At the MACE-MPA-0 (machine-learned potential) level, Cd1 Se2 Te2 Zn3 in R3m, rhombohedral shows a single-crystal elastic constant C44 of 16.69 GPa, a ν_VRH of 0.317, an isotropic aggregate V_P of 3.670 km s⁻¹, a speed of sound (shear waves, polycrystal) of 1.899 km s⁻¹ and an elastic Debye temperature θ_D of 207.7 K.
At the HSE level, Cs1 O3 Rb1 Sn2 in R-3m, rhombohedral shows a volume per atom of 25.5 Å3/atom.
At the r²SCAN level, Au1 Cu3 Sn4 in P-3m1, trigonal (-0.5% axial strain in the [11-20] direction) shows a mean density of states in a window of roughly ±0.2 eV centred on E_F of 0.311 states/eV per atom, a strain energy per atom of 0.084 meV/atom and a stress along the uniaxial loading direction (positive for tension) of -0.285 GPa.
At the SOGGA level, Ca2CoWO6 in P21/c (spins ferromagnetic) shows a largest local magnetic moment (spin contribution) of 2.563 μB.
At the r²SCAN level, Ag1 Br3 Fr4 in Cmmm, orthorhombic shows a strong-absorption onset (α = 10 μm⁻¹) of 2.473 eV, a reflectance at 589 nm of 12.23 %, an optical constant n at 589 nm of 2.076, an optical constant k at λ = 589 nm of 0.000, an optical constant n at 193 nm of 1.710 and an optical constant k at λ = 193 nm of 0.450.
According to r²SCAN, Co1 V2 in I4/mcm, tetragonal (fixed Nb2Co cell) has a mean density of states in a window of roughly ±0.2 eV centred on E_F of 1.488 states/eV per atom.
According to GGA-PBEsol, As1 Cs2 H4 O8 P1 in C2, monoclinic has an average electron effective mass of 0.60 m_e.
At the WC level, Co2 Ti1 Zr1 in Fm-3m, cubic (-1.6% (111) biaxial strain) shows a magnetization M of 0.38 Bohr magnetons per atom.